First-principles data

According to DFT (r2SCAN), Hf2N2S (Immm) has a mass per unit volume of 8.36 g/cc, an energy relative to competing phases of 44 meV atom⁻¹ and a cohesive energy per atom of 7.00 eV/atom.
At the r2SCAN+rVV10 level, tetragonal CuAlGeS4 (I-4, No. 82) shows a mass per unit volume of 3.50 g/cc, an energy relative to competing phases of -5 meV atom⁻¹ and a cohesive energy per atom of 4.19 eV/atom. Measurements on CuAlGeS4 (tetragonal) find a density of 3.35 g/cm³ (directly measured).
According to DFT (r2SCAN), tetragonal Ba2HfO4 (I4/mmm, No. 139) has a mass per unit volume of 7.34 g/cc, an energy relative to competing phases of -10 meV atom⁻¹ and a cohesive energy per atom of 6.54 eV/atom.
At the r2SCAN+U level, triclinic CaVP2O7 (P-1, No. 2) shows a mass per unit volume of 3.43 g/cc and an energy relative to competing phases of 0 meV atom⁻¹.
At the DFT (r2SCAN) level, Zn2SiTe4 (I-4) shows a mass per unit volume of 5.34 g/cc, an energy relative to competing phases of 23 meV atom⁻¹ and a cohesive energy per atom of 2.73 eV/atom.
At the DFT (r2SCAN) level, rhombohedral Ge5Te6 (R-3m, No. 166) shows a mass per unit volume of 6.13 g/cc, an energy relative to competing phases of 43 meV atom⁻¹, a cohesive energy per atom of 3.02 eV/atom and a DOS(E_F) of 0.53 per eV per atom.
At the DFT (r2SCAN) level, Zn5SeS4 (I-4m2) shows a mass per unit volume of 4.40 g/cc, an energy relative to competing phases of 6 meV atom⁻¹ and a cohesive energy per atom of 3.12 eV/atom.
According to r2SCAN+rVV10, NaCl-type potassium bromide has a mass per unit volume of 2.83 g/cc, an energy relative to competing phases of -303 meV atom⁻¹ and a cohesive energy per atom of 3.18 eV/atom. Measurements on KBr (Fm-3m) find a density of 2.75 g/cm³ (cubic, specific gravity) and a cohesive energy of 2.94 eV per atom (NaCl structure).
According to r2SCAN+rVV10, tetragonal Sn2Te3 (P4/nmm, No. 129) has a mass per unit volume of 6.50 g/cc, an energy relative to competing phases of 17 meV atom⁻¹, a cohesive energy per atom of 3.11 eV/atom and a DOS(E_F) of 0.38 per eV per atom.
At the DFT (PBEsol) level, Ti4Cd3 (I4/mmm) shows a mass per unit volume of 7.06 g/cc, an energy relative to competing phases of 44 meV atom⁻¹ and a DOS(E_F) of 0.87 per eV per atom.
According to r2SCAN+rVV10, monoclinic In2TeSe4 (C2/m, No. 12) has a mass per unit volume of 5.57 g/cc, an energy relative to competing phases of 16 meV atom⁻¹ and a cohesive energy per atom of 3.13 eV/atom.
According to DFT (r2SCAN), orthorhombic Sm11Ni4In9 (Cmmm, No. 65) has a mass per unit volume of 8.15 g/cc, an energy relative to competing phases of -8 meV atom⁻¹ and a DOS(E_F) of 0.54 per eV per atom.